Within r2SCAN+U, AuCrO2 (space group #166) is found to have a density of 9.67 g/cm³ and an energy above competing phases of -19 meV/atom.